We ran r2SCAN on the (110) surface of antifluorite Na2Se in Fm-3m (4.8 Å film) and found that its surface energy is 0.37 J/m2. When the (111) surface of L12 ScPd3 (slab thickness = 6.8 Å) is calculated with PET-OMat-S (machine-learned potential), the surface energy is 1.39 J/m2.